| Crystal | Symmetry | Method | Energy relative to the I-43d structure [meV/atom] |
|---|---|---|---|
| Zr3N4 | No. 227 | PET-OMat-S (machine-learned potential) | -26.10 |